Simulation summary

transition-state theory on HSE06-D3(BJ)//r²SCAN+rVV10 gives the etch step (*O)Si(OH)3 + H2O(g) → *OH + Si(OH)4(g) (H2O breaking the last Si-O back bond; once the site has reacted with 2 H2O) on SiO₂ (amorphous, OH surface density 4.1/nm²) (initial d(Si-O) = 1.62, 1.63, 1.63, 1.63 Å at the reacting Si, 1.63 Å bond broken, cell area 1.45 nm²) (remark: r2SCAN+rVV10 missed its lab check on barriers; a higher saddle may lie on the way; one patch of a glass that a learned potential made; one site of one small amorphous model; the surface is metastable, as it has a lower form) a log10(r/s⁻¹) for barrier crossing per vacant site from the gas at 1 Torr and 25 °C of -15.7, a log10(r/s⁻¹) for barrier crossing per vacant site from the gas at 1 Torr and 250 °C of -8.4, a log10(r/s⁻¹) for barrier crossing per vacant site from the gas at 1 Torr and 600 °C of -4.4, a log10 of the elementary-step rate constant in s⁻¹ from the adsorbed state at T = 25 °C of -15.1, a log10 of the elementary-step rate constant in s⁻¹ from the adsorbed state at T = 250 °C of -3.6 and a log10 of the elementary-step rate constant in s⁻¹ from the adsorbed state at T = 600 °C of 2.5.